First-principles data

Within HSEsol, ScBaAsO$_5$ (#15) is found to have a theoretical widest gap in the density of states around E$_F$ of 4.767 eV and a theoretical HOMO-LUMO energy gap ΔE$_{HL}$ of 4.767 eV.